Computed values

Formula, System, Functional, Remark, Thermochemical threshold energy at 0 K [eV]
dissociative ionization of gaseous ScCl3(NH3) into ScCl2(NH3) + Cl⁺ + 2 e⁻ by electron impact, -, CCSD(T)//ωB97X-D3(BJ), not checked against measurements, 18.38
gas-phase dissociative electron attachment e⁻ + ZnEtF → ZnEt⁻ + F, -, CCSD(T)//ωB97X-D3(BJ), not checked against measurements, 4.76
gas-phase dissociative electron attachment e⁻ + IMe → C4H5N2 (SMILES C[N+]1=[C-][N]C=C1) + CH3⁻, "parent molecule: 1,3-dimethylimidazol-2-ylidene", ωB97M-V//ωB97X-D3(BJ), not checked against measurements, 3.27
the gas-phase ion-pair formation e⁻ + AlClBr → AlCl⁺ + Br⁻ + e⁻, -, CCSD(T)//ωB97X-D3(BJ), not checked against measurements, 8.26
the gas-phase ion-pair formation e⁻ + CF3OCF3 → CF3OCF2⁺ + F⁻ + e⁻, parent molecule: bis(trifluoromethyl) ether, r2SCAN-D4//ωB97X-D3(BJ), not checked against measurements, 10.09
the gas-phase ion-pair formation e⁻ + CH2tBu → CH3C(CH)(CH3)2⁺ (rearranged) + H⁻ + e⁻, parent molecule: neopentyl radical, PBE0-D3(BJ)//ωB97X-D3(BJ), not checked against measurements, 9.00
F⁻ production by DEA to gas-phase RuF(CO)2 with Ru(CO)2 as the neutral fragment, -, CCSD(T)//ωB97X-D3(BJ), not checked against measurements, 1.37
gas-phase ion-pair formation e⁻ + CuCp(SMe2) → CuCp⁻ + Me2S⁺ + e⁻, -, PBE0-D3(BJ)//ωB97X-D3(BJ), not checked against measurements; a structure keeps a stray imaginary mode, 9.25
the gas-phase dissociative ionization e⁻ + Mo(CO)3(CNMe) → Mo(CO)3 + CNMe⁺ + 2 e⁻, CNMe: methyl isocyanide, B2GP-PLYP-D3(BJ)//ωB97X-D3(BJ), not checked against measurements, 13.15
gas-phase dissociative electron attachment e⁻ + Zr(NH2)(NMe2) → Zr(NH2)⁻ + NMe2, -, r2SCAN-D4//ωB97X-D3(BJ), not checked against measurements; a ground state's spin is unsure, 3.20
dissociative electron attachment to gas-phase S(O)H yielding SH⁻ + O, -, PBE0-D3(BJ)//ωB97X-D3(BJ), not checked against measurements, 2.05
the gas-phase dissociative ionization e⁻ + BO(OH) → B(OH)⁺ + O + 2 e⁻, -, ωB97M-V//ωB97X-D3(BJ), not checked against measurements, 17.36
gas-phase ion-pair dissociation e⁻ + FeCl2(CO)2 → FeCl(CO)2⁺ + Cl⁻ + e⁻, -, r2SCAN-D4//ωB97X-D3(BJ), not checked against measurements, 7.79
the gas-phase dissociative ionization e⁻ + CrO2Cl → CrOCl⁺ + O + 2 e⁻, -, ωB97M-V//ωB97X-D3(BJ), "not checked against measurements; unsure, as CCSD(T) disagrees; the double hybrid and the other functionals disagree; a ground state's spin is unsure", 13.46
gas-phase ion-pair formation e⁻ + Ti(vinyl)Cl3 → TiCl3⁻ + C2H3⁺ + e⁻, -, ωB97M-V//ωB97X-D3(BJ), "not checked against measurements; unsure, as CCSD(T) disagrees", 8.67
dissociative ionization of gas-phase SiHBr2 by electron impact to give SiBr2⁺ + H + 2e⁻, -, CCSD(T)//ωB97X-D3(BJ), not checked against measurements, 11.27
Br⁻ formation from gas-phase BiBr by electron attachment with loss of atomic Bi, -, B2GP-PLYP-D3(BJ)//ωB97X-D3(BJ), not checked against measurements, -0.58
dissociative ionization of gas-phase AsClBr by electron impact to give AsCl⁺ + Br + 2e⁻, -, B2GP-PLYP-D3(BJ)//ωB97X-D3(BJ), not checked against measurements, 11.50
H⁻ production by DEA to gas-phase GaH2(NH3) with GaH(NH3) as the neutral fragment, -, PBE0-D3(BJ)//ωB97X-D3(BJ), not checked against measurements, 1.38
gas-phase dissociative ionization e⁻ + GeMe2(OMe) → GeMe2 + OCH3⁺ (rearranged) + 2 e⁻, -, B2GP-PLYP-D3(BJ)//ωB97X-D3(BJ), not checked against measurements; a structure keeps a stray imaginary mode, 9.90
the gas-phase dissociative electron attachment e⁻ + OCH3 → CH3 + O⁻, parent molecule: methoxy radical, B2GP-PLYP-D3(BJ)//ωB97X-D3(BJ), not checked against measurements, 2.36
gas-phase dissociative electron attachment e⁻ + GaMe2F → GaMe2 + F⁻, -, CCSD(T)//ωB97X-D3(BJ), not checked against measurements, 2.56
the gas-phase dissociative electron attachment e⁻ + SiMe3(OEt) → SiMe3 + OEt⁻, -, r2SCAN-D4//ωB97X-D3(BJ), not checked against measurements, 3.19
gas-phase dissociative ionization e⁻ + SnEt4 → SnEt3 + C2H5⁺ + 2 e⁻, -, r2SCAN-D4//ωB97X-D3(BJ), not checked against measurements, 10.71
gas-phase dissociative ionization e⁻ + Au(CNMe) → Au + CNMe⁺ + 2 e⁻, CNMe: methyl isocyanide, B2GP-PLYP-D3(BJ)//ωB97X-D3(BJ), not checked against measurements, 12.29
the gas-phase ion-pair formation e⁻ + AuMe3(PMe3) → AuMe3⁻ + PMe3⁺ + e⁻, -, ωB97M-V//ωB97X-D3(BJ), not checked against measurements, 8.38
Cl⁻ production by DEA to gas-phase GeCl2(CO) with GeCl(CO) as the neutral fragment, -, ωB97M-V//ωB97X-D3(BJ), not checked against measurements, 0.27
O⁻ production by DEA to gas-phase W(O)H2 with WH2 as the neutral fragment, -, ωB97M-V//ωB97X-D3(BJ), not checked against measurements, 6.07
dissociation of gas-phase BH(NH3) on electron capture into neutral H and a loose fragment complex of overall formula B(NH3)⁻, -, PBE0-D3(BJ)//ωB97X-D3(BJ), not checked against measurements; a ground state's spin is unsure, 0.02
gas-phase electron-impact dissociative ionization GaCl3(NH3) + e⁻ → NH3⁺ + GaCl3 + 2e⁻, -, B2GP-PLYP-D3(BJ)//ωB97X-D3(BJ), not checked against measurements, 11.38
dissociative electron attachment to gas-phase PtBr2(CO) yielding PtBr(CO)⁻ + Br, -, CCSD(T)//ωB97X-D3(BJ), not checked against measurements, -1.58
gas-phase dissociative ionization e⁻ + MeOH → CH3 + OH⁺ + 2 e⁻, parent molecule: methanol, ωB97M-V//ωB97X-D3(BJ), -, 16.87